Computed values

Compound, Symmetry, System, Functional, Remark, Calculated E_gap (HOMO-LUMO) [eV]
antiperovskite Ca3PbO, Pm-3m, "P substituting for O, 1 in 7", GGA-PBEsol, -, 0.000
VAlSe4, I-4, "Mo_V defect, sublattice concentration 1/5", GGA-PBEsol, "doubtful: the moment doesn't fit the electron count, so bands are partly filled on this k-mesh", 0.000
GaIn2As3, Cm, biaxially strained by -1% in the (001) plane, PBEsol+D3, -, 0.000
KHgAs, P63/mmc, -, RPBE, -, 0.000